Calculated properties

With r2SCAN+rVV10, we obtain for the reaction O-H* + Hf(NMe2)4 → O-Hf(NMe2)3* + HNMe2 (Hf(NMe2)4 = tetrakis(dimethylamido)hafnium) at a full inhibitor layer of 1,2,4-triazole (bound by triazole + OH* → C2H2N3* + H2O; 3.4 per nm²) on amorphous SiO2 with 4.1 OH per 100 Å² of surface (1.45 nm² of surface per supercell) (remark: not checked against measurements; a higher saddle may lie on the way; an unconfirmed saddle; one patch of a glass that a learned potential made; the slab has a lower form) a transition-state energy relative to the separated reactants of -0.13 eV and a reaction barrier from the adsorbed state of 0.94 eV.